Simulation summary

Sc4Rh2Cu (R-3m)
functional: r2SCAN
remark: metallic, and in good metals electrons carry most of the heat
bulk over shear modulus: 3.00
longitudinal sound speed: 5.18 km/s
transverse sound speed: 2.49 km/s
mean sound speed: 2.80 km/s
Debye temperature: 314 K
minimum lattice thermal conductivity: 0.80 W/(m K)

BaSr2Y6O12 (P-6)
functional: r2SCAN
bulk over shear modulus: 1.88
longitudinal sound speed: 6.19 km/s
transverse sound speed: 3.45 km/s
mean sound speed: 3.84 km/s
Debye temperature: 464 K
minimum lattice thermal conductivity: 1.2 W/(m K)

TiTa5Nb4 (P4/mmm)
functional: r2SCAN
remark: metallic, and in good metals electrons carry most of the heat
bulk over shear modulus: 3.70
longitudinal sound speed: 4.44 km/s
transverse sound speed: 1.98 km/s
mean sound speed: 2.24 km/s
Debye temperature: 254 K
minimum lattice thermal conductivity: 0.68 W/(m K)

P3-NaVS2
functional: r2SCAN
bulk over shear modulus: 1.85
longitudinal sound speed: 5.78 km/s
transverse sound speed: 3.24 km/s
mean sound speed: 3.61 km/s
Debye temperature: 408 K
minimum lattice thermal conductivity: 0.99 W/(m K)

Sn2BiSb2 (R-3m)
functional: r²SCAN+rVV10
remark: metallic, and in good metals electrons carry most of the heat
bulk over shear modulus: 2.20
longitudinal sound speed: 3.42 km/s
transverse sound speed: 1.82 km/s
mean sound speed: 2.03 km/s
Debye temperature: 195 K
minimum lattice thermal conductivity: 0.41 W/(m K)

Sc2ZnIn (P4/mmm)
functional: r2SCAN
remark: metallic, and in good metals electrons carry most of the heat
bulk over shear modulus: 1.75
longitudinal sound speed: 4.98 km/s
transverse sound speed: 2.83 km/s
mean sound speed: 3.15 km/s
Debye temperature: 344 K
minimum lattice thermal conductivity: 0.80 W/(m K)

Mg2Pd9Cu (P4/mmm)
functional: r2SCAN
remark: metallic, and in good metals electrons carry most of the heat
bulk over shear modulus: 3.42
longitudinal sound speed: 4.63 km/s
transverse sound speed: 2.12 km/s
mean sound speed: 2.39 km/s
Debye temperature: 290 K
minimum lattice thermal conductivity: 0.82 W/(m K)

Hf3S4 (Cmmm)
functional: r2SCAN
remark: metallic, and in good metals electrons carry most of the heat
bulk over shear modulus: 2.08
longitudinal sound speed: 4.71 km/s
transverse sound speed: 2.55 km/s
mean sound speed: 2.85 km/s
Debye temperature: 318 K
minimum lattice thermal conductivity: 0.77 W/(m K)

TiCu2Au (Fm-3m)
functional: r2SCAN
remark: metallic, and in good metals electrons carry most of the heat
bulk over shear modulus: 3.25
longitudinal sound speed: 4.64 km/s
transverse sound speed: 2.17 km/s
mean sound speed: 2.44 km/s
Debye temperature: 302 K
minimum lattice thermal conductivity: 0.86 W/(m K)

YSc3Pt4 (P4/mmm)
functional: r2SCAN
remark: metallic, and in good metals electrons carry most of the heat
bulk over shear modulus: 3.79
longitudinal sound speed: 4.14 km/s
transverse sound speed: 1.83 km/s
mean sound speed: 2.06 km/s
Debye temperature: 232 K
minimum lattice thermal conductivity: 0.62 W/(m K)

ThGa (Pnma)
functional: r2SCAN
remark: metallic, and in good metals electrons carry most of the heat
bulk over shear modulus: 1.71
longitudinal sound speed: 3.82 km/s
transverse sound speed: 2.19 km/s
mean sound speed: 2.44 km/s
Debye temperature: 245 K
minimum lattice thermal conductivity: 0.52 W/(m K)

Ag2In2SiS6 (Cc)
functional: r2SCAN
bulk over shear modulus: 2.17
longitudinal sound speed: 3.77 km/s
transverse sound speed: 2.01 km/s
mean sound speed: 2.25 km/s
Debye temperature: 235 K
minimum lattice thermal conductivity: 0.53 W/(m K)